Calculated properties

Q: What does PBE0-D3(BJ) give for the gas-phase reaction CuF → Cu + F?
A: The Cu-F distance to the leaving ligand in the reactant is 1.744 Å, the total Wiberg-Mayer bond order to the leaving ligand is 0.54, the relaxed force constant of the bond that breaks is 330 N/m, the Bader charge on the leaving ligand in the reactant is -0.69 e and the electronic dissociation energy to unrelaxed fragments is 389 kJ/mol.